Within DFT (LDA), a 2D sheet of ordered InTe0.5Se0.5 (remark: doubtful) is found to have an ionization energy of 5.43 eV.

Within PBE+D3(BJ), 2H-SnS2 [P-3m1] (+2% uniaxial strain along [1-100]) is found to have a lowest optical phonon at the zone centre (negative if imaginary) of 190.0 cm⁻¹.

Within DFT-PBE, MnCoPd2 [Pmmm] (uniaxial strain ε = +0.5% along [001]) is found to have a net moment of 1.59 μB/atom.

Within PBE0@PBE, YLuTa2O8 [C2] is found to have a computed smallest direct gap of 6.870 eV.

β-Si3N4 (uniaxial strain ε = +0.75% along [0001]) was studied in PET-OMat-S (machine-learned potential), where its energy relative to the unstrained cell equals 0.883 meV/atom and its uniaxial stress, positive in tension equals 3.492 GPa.

Within DFT (LDA), ordered Si0.5Ge0.5 [Pmm2] (biaxial ε∥ = +3%, (001) plane) is found to have a lattice constant a of 4.023 Å, a lattice constant b of 12.06 Å, a lattice constant c of 5.355 Å, a density of 3.863 g/cm³, a mean distance to the nearest neighbour of 2.397 Å and a shortest distance from Ge to its first shell of neighbours of 2.408 Å.

Within DFT (LDA), MnFe5Se6 [P-3m1] (biaxial ε∥ = +1.2%, (0001) plane) is found to have a lattice constant a of 3.525 Å, a lattice constant c of 15.35 Å, a density of 8.119 g/cm³, a mean distance to the nearest neighbour of 2.389 Å, a shortest distance from Se to its first shell of neighbours of 2.374 Å and a longest distance from Se to its first shell of neighbours of 2.488 Å.

TiSiO4 [Cmmm] (under 5 GPa pressure) was studied in MACE-MPA-0 (machine-learned potential), where its shear modulus (Hill average) equals 158.5 GPa and its Young's modulus (Hill average) equals 398.7 GPa.